Relaxed structures from a DFT study of amorphous Ta48Si12C40; melt-quenched

They can include metastable forms, forms that only their symmetry keeps from distorting, and reference structures, such as a clean host or a free molecule. Many lattices were held, and may come from another functional. Learned potentials proposed many of the starting structures, and made any amorphous part.

A cell of the glass (56 C, 17 Si and 67 Ta atoms), relaxed in PBEsol with its volume free:
140
Lattice="12.0765 0 0 0 12.0765 0 0 0 12.0765" pbc="T T T"
Ta 11.992 7.585 0.144
Ta 7.515 11.349 0.05
C 6.392 5.672 0.186
Ta 0.22 1.902 0.397
C 11.31 5.531 0.437
Si 4.979 8.312 0.405
C 1.849 5.565 0.642
C 1.335 9.219 0.724
C 9.831 10.993 0.695
C 3.222 5.818 0.822
C 7.532 9.328 0.917
Ta 3.031 3.681 1.039
Ta 10.114 3.745 1
Ta 3.2 10.176 0.953
Ta 7.784 7.087 1.073
C 8.892 5.38 1.229
Ta 5.201 1.573 1.328
C 10.45 8.334 1.325
Ta 12.021 10.866 1.268
C 3.639 0.116 1.496
C 5.118 3.703 1.732
Ta 2.252 7.497 1.718
Ta 9.819 0.705 1.798
Ta 5.012 6.111 1.802
C 7.092 10.264 1.936
Ta 7.267 4.1 1.982
C 8.278 2.244 2.104
Ta 0.381 5.119 2.123
C 4.235 8.467 2.148
C 12.042 0.851 2.196
Ta 9.272 9.758 2.397
Ta 2.076 0.915 2.73
Ta 7.141 0.274 2.968
Si 11.552 2.729 3.029
Ta 11.585 7.985 3.08
C 4.103 9.6 3.144
Si 4.509 11.504 3.065
C 8.301 7.617 3.333
C 11.732 10.143 3.26
C 7.236 10.173 3.348
Si 1.972 3.376 3.372
Ta 9.523 5.677 3.374
C 1.13 6.513 3.485
Ta 6.038 8.39 3.511
Si 5.162 4.25 3.691
Si 6.933 6 3.695
C 1.723 7.832 3.747
Ta 1.891 10.14 3.807
C 9.286 0.009 3.954
Ta 9.092 2.375 3.984
C 9.625 7.916 3.96
Ta 11.46 0.094 4.071
Si 5.103 1.717 4.075
Ta 3.037 5.837 4.214
C 1.507 0.149 4.63
C 11.817 9.841 4.652
C 8.177 0.352 4.862
Ta 0.028 4.786 4.919
C 2.173 4.038 5.129
C 9.877 4.356 5.067
Ta 7.168 10.384 5.405
Ta 7.726 4.283 5.556
Ta 8.199 7.418 5.592
Ta 3.464 0.084 5.653
Ta 1.233 2.06 5.65
C 6.281 8.323 5.687
C 2.482 10.182 5.848
Ta 4.159 3.341 5.883
Ta 1.599 8.15 5.873
Ta 4.413 9.3 5.867
C 5.397 11.289 5.907
Ta 5.382 6.307 5.987
C 3.409 7.101 5.999
Ta 10.847 8.392 6.013
C 11.372 0.924 6.135
Ta 6.674 1.162 6.234
C 0.071 6.567 6.312
Ta 0.51 11.091 6.308
Ta 10.243 2.814 6.521
Ta 9.541 11.948 6.513
Ta 1.994 5.449 6.78
C 2.974 1.856 6.86
C 8.051 2.834 7.031
Ta 10.32 5.676 6.959
Si 8.824 9.467 7.116
C 0.335 9.091 7.36
Si 0.335 3.623 7.581
Si 7.646 5.899 7.639
Si 4.594 1.801 7.935
Ta 6.422 8.324 7.921
Si 4.295 4.954 8.001
C 4.464 9.314 7.972
Ta 2.365 10.053 7.984
C 6.953 0.356 8.239
Ta 3.569 7.404 8.233
Ta 5.201 11.281 8.182
Ta 11.552 0.984 8.342
Ta 6.43 3.6 8.36
Ta 2.331 0.743 8.54
Ta 10.944 10.076 8.643
C 0.702 11.317 8.571
Ta 8.563 1.673 8.722
Ta 0.262 7.394 8.69
C 9.799 11.951 8.802
Ta 9.243 7.693 8.943
Si 10.43 3.906 9.002
C 10.634 5.902 9.066
Ta 8.008 10.81 9.141
Si 2.128 5.415 9.296
C 2.15 8.604 9.496
C 5.171 4.691 9.702
C 5.44 7.535 9.704
Si 0.977 2.558 9.829
C 3.468 11.478 9.781
Ta 3.469 3.219 10.021
C 7.178 2.586 10.171
Ta 6.985 6.092 10.167
C 11.238 8.495 10.219
Ta 4.202 9.351 10.186
Ta 5.89 0.918 10.274
C 6.125 10.853 10.434
C 0.183 0.948 10.463
Si 8.474 3.928 10.485
Ta 0.938 9.936 10.736
Si 2.082 7.348 10.811
Ta 6.884 8.886 10.883
Ta 10.319 0.036 10.957
Ta 4.279 6.159 10.963
C 8.463 7.458 11.01
C 3.052 10.898 11.046
Ta 9.876 5.892 11.102
Ta 0.667 4.673 11.218
C 0.472 11.987 11.445
C 4.472 2.091 11.482
C 1.901 2.876 11.535
Ta 5.848 3.731 11.556
Ta 9.713 9.188 11.578
Ta 2.815 0.826 11.73
C 10.179 1.88 12.003
Ta 8.036 1.887 12.064

A cell of the glass (56 C, 17 Si and 67 Ta atoms), relaxed in PBEsol with its volume free:
140
Lattice="12.1148 0 0 0 12.1148 0 0 0 12.1148" pbc="T T T"
C 3.851 5.07 0.059
C 1.151 6.632 0.124
Si 6.337 8.057 0.068
Si 9.774 7.994 0.176
Ta 9.965 10.656 0.326
C 9.548 6.131 0.426
Si 4.413 10.527 0.371
Si 0.313 11.78 0.364
Ta 6.905 11.898 0.36
C 5.743 1.681 0.502
Ta 1.851 4.368 0.45
Ta 0.141 8.718 0.489
C 6.096 9.82 0.546
C 6.718 4.622 0.813
Ta 7.717 2.543 1.253
Ta 4.585 3.389 1.254
C 10.879 0.157 1.41
Si 2.386 1.539 1.424
C 9.839 2.741 1.448
Ta 11.906 2.151 1.463
Ta 7.884 6.679 1.542
C 0.072 4.436 1.648
Ta 5.176 6.074 1.643
C 3.663 7.668 1.915
Ta 7.814 9.669 1.892
Si 8.897 0.141 2.028
Ta 10.133 4.808 2.035
Ta 2.336 11.136 2.004
Ta 0.699 6.304 2.256
Ta 5.227 0.773 2.465
C 7.056 11.572 2.639
Si 10.481 8.521 2.67
C 3.502 2.17 2.782
C 4.707 7.695 2.863
Si 1.13 8.969 2.851
Ta 11.462 11.047 3.11
Ta 7.109 4.645 3.206
C 8.48 8.124 3.152
C 4.185 11.236 3.208
Ta 1.77 3.445 3.29
C 11.043 6.616 3.255
C 4.905 4.829 3.352
Ta 9.766 2.248 3.549
C 11.893 2.689 3.532
Ta 3.7 9.245 3.709
C 1.198 11.995 3.681
Si 6.943 2.165 3.811
C 9.326 4.312 3.917
Ta 3.262 6.224 3.963
Ta 6.344 7.768 4.129
C 1.279 5.43 4.188
Ta 9.223 6.561 4.322
Ta 6.016 10.646 4.266
Ta 4.492 3.023 4.418
C 2.026 8.291 4.467
Ta 8.447 11.938 4.518
C 10.515 0.248 4.609
Ta 3.009 0.546 4.587
Ta 11.473 4.542 4.601
C 7.285 5.88 4.938
Ta 0.176 7.499 4.944
Si 8.503 9.241 4.922
Ta 0.203 1.252 4.952
C 8.263 1.842 5.162
Ta 1.372 10.336 5.226
C 2.348 2.55 5.371
C 4.93 9.028 5.437
Ta 8.282 3.892 5.713
Ta 5.454 5.328 5.745
C 11.791 9.349 5.924
Si 5.323 0.927 5.976
Ta 1.97 4.639 6.091
C 3.539 6.111 6.102
C 6.747 11.687 6.051
Ta 2.955 8.163 6.401
Ta 10.677 11.112 6.354
C 2.657 11.729 6.549
Si 10.256 5.791 6.572
Si 11.686 3 6.672
Si 5.579 3.114 6.721
C 11.928 4.818 6.814
Ta 7.749 6.88 6.785
Ta 10.188 8.323 6.833
Ta 4.702 10.731 6.816
Si 5.538 8.099 7.023
C 2.47 10.388 7.125
Ta 7.729 1.273 7.22
Ta 7.898 10.296 7.415
Ta 1.998 2.101 7.531
C 8.794 4.928 7.496
Ta 0.334 6.653 7.706
C 9.223 11.961 7.702
C 0.004 11.568 7.855
Ta 10.846 1.226 8.15
Ta 0.757 9.457 8.078
C 2.406 4.231 8.177
Ta 3.627 6.006 8.247
C 5.845 9.555 8.281
Ta 6.81 4.503 8.409
C 2.181 7.684 8.353
C 8.709 8.21 8.395
C 0.82 0.445 8.501
Si 9.108 3.259 8.618
Ta 4.984 1.684 8.681
Ta 2.816 11.696 8.899
Ta 11.838 4.124 8.983
C 6.851 0.823 9.139
Ta 9.386 6.135 9.106
Ta 3.864 8.863 9.209
C 2.991 1.591 9.498
Ta 6.845 7.971 9.516
C 11.583 6.362 9.611
C 5.23 3.634 9.677
Ta 5.91 11.117 9.737
Ta 10.501 8.561 9.838
Ta 8.762 0.2 9.914
C 7.443 5.935 10.005
Ta 11.708 11.194 10.02
Ta 3.129 3.605 10.079
C 10.037 4.252 10.138
C 4.636 7.169 10.127
Ta 1.221 7.398 10.237
C 10.88 1.029 10.261
C 9.719 10.451 10.294
C 0.375 9.238 10.353
Ta 0.983 1.565 10.476
C 4.007 10.732 10.546
Ta 6.68 2.276 10.736
C 0.878 3.841 10.71
Ta 5.558 5.381 10.877
Si 7.978 9.874 10.854
Ta 2.089 10.262 11.239
Ta 4.058 0.837 11.419
Ta 10.024 2.499 11.418
Ta 8.362 4.734 11.415
Ta 11.395 5.486 11.549
C 8.356 1.193 11.742
C 0.054 3.222 11.733
C 2.902 2.485 12.012
Ta 3.313 7.105 11.993

A cell of the glass (56 C, 17 Si and 67 Ta atoms), relaxed in PBEsol with its volume free:
140
Lattice="12.0792 0 0 0 12.0792 0 0 0 12.0792" pbc="T T T"
Ta 11.378 3.095 0.115
C 8.353 1.276 0.375
Ta 10.014 11.849 0.378
C 4.605 5.451 0.487
Ta 2.451 4.078 0.607
Ta 6.541 6.823 0.693
Ta 11.968 9.469 0.66
Ta 8.96 8.823 0.961
Ta 6.9 11.769 0.957
C 11.438 1.229 1.172
C 1.796 8.363 1.195
Ta 8.205 3.239 1.348
Ta 4.39 1.685 1.44
C 4.86 11.576 1.513
Ta 3.553 6.977 1.649
C 8.63 0.948 1.745
C 1.718 5.767 1.652
C 2.93 9.124 1.717
C 7.303 5.131 1.791
Ta 5.122 9.433 1.796
C 7.308 9.934 1.838
Ta 2.688 11.215 1.781
C 6.228 2.483 1.878
Ta 9.294 5.83 1.927
C 10.571 7.904 2.096
C 10.528 10.573 2.119
Ta 5.285 4.374 2.205
Si 0.086 11.615 2.2
Ta 1.313 1.937 2.327
C 10.076 3.83 2.261
Ta 12.045 4.62 2.278
C 3.255 3.271 2.457
C 5.718 7.244 2.566
Ta 0.475 7.296 2.615
Ta 10.294 1.856 2.964
C 9.437 7.833 2.962
C 3.113 0.748 3.072
Ta 8.729 11.25 3.122
Ta 7.365 8.502 3.401
Ta 2.534 4.989 3.535
C 12.009 0.715 3.712
Ta 4.963 11.764 3.672
Ta 7.173 2.195 3.829
C 8.817 6.821 3.75
Ta 7.169 5.506 4.018
C 5.138 9.57 3.981
Ta 11.42 9.919 4.035
Si 2.399 7.8 4.155
C 8.822 0.966 4.428
Ta 3.713 2.316 4.391
Ta 4.862 7.392 4.414
Si 0.384 3.302 4.534
Ta 9.774 4.357 4.457
C 11.822 7.865 4.54
Ta 1.684 11.942 4.532
C 7.668 10.19 4.654
C 5.612 1.317 4.984
Si 4.633 4.762 4.995
Si 3.538 9.974 4.964
C 10.76 2.582 5.181
Ta 0.251 5.869 5.24
C 7.747 3.842 5.302
Ta 10.679 0.332 5.424
Ta 7.332 12.055 5.628
Si 9.263 10.057 5.664
C 11.721 7.934 5.921
C 0.27 10.957 5.873
Si 6.99 7.177 6.023
Ta 6.086 9.578 5.985
C 10.402 5.424 6.115
Si 2.986 6.52 6.061
Si 2.386 1.501 6.389
Ta 8.861 2.308 6.374
Ta 5.896 3.04 6.372
Ta 4.577 0.105 6.521
Ta 2.296 4.08 6.615
C 4.193 10.03 6.839
Ta 8.482 5.239 7.016
Si 1.35 8.044 7.009
Ta 2.101 10.49 7.026
Ta 11.268 9.633 7.213
Ta 11.345 3.589 7.259
C 0.706 5.278 7.294
C 1.12 2.476 7.404
Ta 5.121 5.897 7.434
C 10.431 1.221 7.452
Ta 0.353 0.51 7.605
Ta 11.221 6.64 7.748
Ta 8.543 8.459 7.771
C 2.882 0.354 7.851
Si 6.741 1.001 7.894
Ta 9.087 11.649 8.007
C 9.024 3.52 8.224
Si 6.089 8.159 8.286
Ta 3.642 8.716 8.551
Si 3.933 3.985 8.654
C 9.188 6.637 8.683
C 9.807 9.689 8.845
Ta 1.844 5.973 8.945
Ta 6.831 3.574 9.022
Ta 5.943 10.762 8.966
Ta 4.363 1.508 9.081
Ta 10.569 1.668 9.544
C 8.766 2.875 9.541
C 5.406 5.159 9.499
Ta 0.817 8.672 9.46
Ta 1.328 2.732 9.585
Ta 2.254 11.478 9.635
C 0.433 0.675 9.727
C 11.626 3.617 9.702
Ta 7.264 6.43 9.708
Ta 9.857 4.794 9.758
C 12.025 6.63 9.823
C 4.077 10.227 9.928
Ta 11.277 10.839 9.996
C 2.535 7.652 10.142
C 9.519 12.029 10.179
Ta 10.186 7.861 10.283
C 6.033 2.287 10.42
Ta 8.393 10.15 10.436
Ta 7.795 1.037 10.477
C 2.625 4.906 10.647
Ta 4.304 6.595 10.712
Si 6.2 8.637 10.662
C 1.048 10.257 11.012
C 6.598 11.32 10.962
Ta 4.767 3.85 11.15
C 5.185 1.631 11.295
Si 3.041 1.666 11.318
C 7.919 8.019 11.312
Si 7.75 4.689 11.422
Ta 2.925 9.193 11.524
Ta 4.522 11.644 11.453
C 10.215 9.709 11.574
Ta 1.312 6.625 11.708
Ta 0.787 0.293 11.903
C 9.563 4.441 11.948
C 1.398 2.374 11.984
Si 10.862 5.986 12.02
C 4.955 8.28 12.011
